First-principles data

Calculations on lutetium oxide fluoride (LuOF) (Fddd) with r²SCAN yield an atomic volume of 12.5 Å3/atom.
With r²SCAN, we obtain for an interstitial H atom in Pd6MgCa (P4/mmm) an E_b of one added H atom of 0.49 eV, a partial atomic volume of a single added H atom of 2.2 Å³ and a change in total cell magnetisation on addition of one hydrogen atom of 0.00 Bohr magnetons.
Calculations on beta-LiAsSe2 with r²SCAN+rVV10 yield an E_f of -0.64 eV/atom.
Calculations on Pt2B2N (I4/mmm) with PBE yield a density of 9.73 g/cm3, a signed distance to the hull of all other phases (positive above) of 362 meV atom⁻¹, a cohesive energy per atom of 6.06 eV/atom and a density of states at the Fermi energy of 0.23 per eV per atom.
With r²SCAN, we obtain for Al2DySi2 (P-3m1) (remark: 4f moments left out) a net spin moment of 0.00 μB/atom.
Calculations on NaCl-type potassium bromide with r²SCAN+rVV10 yield a calculated band gap of 5.05 eV. Measurements on it find a band gap of 7.5 eV (rock-salt, approximate).
Calculations on InPd2Ba2 (C2/c) (compare: mixture) with LDA against the same mixture yield a formation energy with respect to competing phases (LDA) of -23 meV atom⁻¹.
With PBE, we obtain for the cation-first AlGaIn2As4/AlGaAsSb interface with AlGaAsSb under +0% strain (remark: positive if it keeps its carrier in the second material) a valence-band offset ΔE_v of 0.253 eV and a conduction band edge offset of -0.276 eV.
Calculations on Hg3PCl3 (P-3m1) with r²SCAN yield a high-frequency dielectric constant ε_∞ of 5.34.
Calculations on SnS grown at 300 °C (anion share 1) with Na at a doping level of 10^18.25 cm⁻³ with HSE (33% exact exchange) defect energies in mass action yield a log₁₀ of the hole density in cm⁻³ of 18.34 and a dopant supersaturation of -0.167 eV.
With r²SCAN, we obtain for Pd9B (P-1) (remark: the magnetic order is undecided) a maximum magnetic moment on an individual atom of 0.20 Bohr magnetons, a μ_0M_s of 0.08 T, a Fermi-level spin polarization magnitude of 31 % and a lowest energy among non-FM spin configurations, referenced to FM of 2 meV per magnetic atom.
With r²SCAN+rVV10, we obtain for TlYSe2 (R-3m) a net spin moment of 0.00 μB/atom.